First-principles data

## rhombohedral ordered Ga0.25Al1.75O3 (R-3)
r2SCAN results
bulk modulus: 254 GPa